β-Si3N4(0001) with 6.0 OH and 6.0 NH per nm², etch step (*N)SiF3 + HF(g) + H2O(g) → *NH + H2O(g) + SiF4(g) (HF breaking the last Si-N back bond, with H2O as the proton's relay; once the site has reacted with 2 HF), 1.50 nm² cell by HSE06-D3(BJ)//r²SCAN+rVV10 with a ωB97M-V cluster correction (remark: r2SCAN+rVV10 missed its lab check on barriers; the surface is metastable, as it has a lower form) => activation barrier relative to the adsorbed reactants 1.48 eV, ΔE‡ measured from the separated reactants 0.36 eV, E(TS) − E(adsorbed products) 2.02 eV
hydroxylated low-quartz SiO₂(0001) with 9.7 geminal Si-OH per nm², etch step (*O)2Si(OH)2 + HF(g) → (*O)SiF(OH)2 + *OH (HF breaking the Si-O back bond), 1.44 nm² cell by ωB97M-V//r²SCAN+rVV10 (remark: not checked against measurements) => adsorption energy before reaction (negative if bound) -0.46 eV, reaction energy from the separated reactants to the product 0.07 eV, E_rxn at the lowest-energy site found, separated reactants → product -0.21 eV
the reaction SiH3I* → SiH3* + I* on Si-terminated IrSi(011) (axes b < a < c) by r²SCAN+rVV10//rev-vdW-DF2 (remark: not checked against measurements) => ΔE of reaction with adsorbates at infinite separation -1.89 eV
clean Ru(0001), iodoethane adsorbed, 1.01 nm² cell by r²SCAN+rVV10 => change in the cell's dipole moment on adsorption (positive if its positive end points outward) 0.62 e Å, work function change upon adsorption -1.12 eV, ΔZPE for adsorption -0.02 eV, adsorption entropy from harmonic vibrational frequencies at 250 °C and 1 bar -158 J/(mol K)